compound  case  functional  remark  transition level above valence band of amorphous Al2O3 (+2/0) [eV]
an O vacancy near the interface of amorphous Al2O3 on amorphous SiO2  1.7 Å into the amorphous SiO2 from interface 1  TASK  one site in one model; the same calculation in HSE06 missed its lab check  2.07